Calculated properties

HfTi2SiO8 (space group Pmm2) was studied in PBE, where its calculated band gap Eg equals 1.67 eV.